Computed values

amorphous ternary oxide containing indium and zinc in a mole ratio of 5 to 1, Zn atom (bonded to 4 O; 3.16 Å from the defect) at interstitial H (charge -1; as H on metal; nearest metals Zn at 1.7 Å, In at 2.0 Å, Zn at 2.5 Å, Zn at 3.2 Å and In at 3.3 Å)
functional: r²SCAN
remark: such values missed their lab check; a learned potential made the glass; usually not the lowest form at this charge
quadrupole coupling C_Q of ⁶⁷Zn: -10.3 MHz
field-gradient asymmetry η: 0.70

amorphous ternary oxide containing gallium and zinc in a mole ratio of 1 to 5, Zn atom (bonded to 4 O; 2.93 Å from the defect) at an O vacancy holding one H (charge +1; as H on metal; the missing O was bonded to 4 Zn; nearest metals Zn at 1.6 Å, Zn at 2.0 Å, Zn at 2.1 Å, Zn at 2.9 Å and Zn at 3.5 Å)
functional: r²SCAN
remark: such values missed their lab check; a learned potential made the glass
quadrupole coupling C_Q of ⁶⁷Zn: 23.3 MHz
field-gradient asymmetry η: 0.46